DFT results

According to HSE06 hybrid DFT, Au2 In1 Si3 (#115) has a formation energy from the elements of 0.24 eV per atom.
At the PET-OMAD-S+D3(BJ) (machine-learned potential) level, As1 Au1 K2 (#63) shows a formation energy from the elements of -0.48 eV per atom.
At the r2SCAN+D4+SOC level, ordered La$_3$NSe$_{1.5}$S$_{0.5}$ (#5) (remark: doubtful: it includes the strain energy of another functional's geometry) shows a formation energy from the elements of -2.02 eV per atom.
At the r2SCAN+D3(BJ)-ATM level, ordered Ba$_{0.5}$Sr$_{0.5}$SO$_4$ (#164) shows a formation energy from the elements of -2.42 eV per atom.
According to HSE06 hybrid DFT, PbSi7C2Ge6 (Imm2) has a formation energy from the elements of 0.44 eV per atom.
According to DFT (PBEsol), ZnAl2GeN4 (I-42m) has a formation energy from the elements of -0.91 eV per atom.
According to HSE06 hybrid DFT, Ag1 Au1 Bi2 In2 (#22) (remark: doubtful: it relaxed to a cell whose proportions differ from the given one's by over 8%) has a formation energy from the elements of -0.01 eV per atom.
At the PET-OMat-S (machine-learned potential) level, Cu5Mg (R32) shows a formation energy from the elements of -0.03 eV per atom.
According to r2SCAN meta-GGA, SrC2N2Se2 (C2/c) has a formation energy from the elements of -0.45 eV per atom.
According to HSE06 hybrid DFT, Hg1 Mg1 S3 Zn1 (#25) (remark: doubtful: it includes the strain energy of another functional's geometry) has a formation energy from the elements of -0.89 eV per atom.
At the WC level, Al4 La1 W2 (#139) shows a formation energy from the elements of -0.21 eV per atom.
According to MACE-MPA-0 (machine-learned potential), Bi1 La6 O12 (#148) has a formation energy from the elements of -3.11 eV per atom.